## amorphous InGaZnO_x (In/Ga/Zn molar ratio 4/2/3), O atom (bonded to 3 In and 1 Zn at 2.05 to 2.40 Å), quenched, defect-free, sample ID 2
DFT-r2SCAN results
remark: such values missed their lab check; a learned potential made the glass
¹⁷O quadrupole coupling C_Q (eQV_zz/h): 4.56 MHz
EFG asymmetry parameter η: 0.50

## Si0.5Ge0.5(100)-(2×1), with one H on each dimer atom, etch step (*Si)GeF3 + HF(g) → *SiH + GeF4(g) (HF breaking the last Ge-Si back bond; once the site has reacted with 2 HF), at a site where one Ge atom starts bonded to F at 1.72, F at 1.74, F at 1.74, Si at 2.39 Å, 1.22 nm² cell
rev-vdW-DF2//r2SCAN+rVV10 results
remark: r2SCAN+rVV10 missed its lab check on barriers; a lower path may exist; one random arrangement of the alloy
ΔE‡ relative to the adsorbed state: 1.99 eV
saddle-point energy relative to the separated reactants: 1.63 eV
E_a,rev (from the adsorbed products): 1.54 eV

## clean W(110), ordered monolayer of the alkyne C12H5F17 (R-C≡CH → RCC* + ½ H2, R = 1H,1H,2H,2H-perfluorodecyl), 2.83 molecules/nm², 1 per cell
BEEF-vdW on rev-vdW-DF2 geometries results
remark: this kind of calculation missed its lab check; such changes were mostly too negative
ΔWF upon coating: 0.43 eV

## clean Cu(111), surface Cu atom (bonded to 9 Cu, and to N of the adsorbate; 0.2 Å above the adsorbate-free surface's top heavy atom; one of 2 alike) beside the adsorbed product of the step SiMe3* → SiMe2* + Me* (earlier: SiMe3(NMe2) dissociates at its bond to NMe2), θ = 1.14 nm⁻²
PBEsol ΔSCF on r2SCAN+rVV10 geometries results
remark: its lab check passed, but had no case like this; the product may have lower forms
Cu 2p3/2 core-level binding energy (CLBE, Fermi-level reference, aligned to one measured peak): 932.47 eV
Cu 2p3/2 CLS relative to the substrate component: -0.34 eV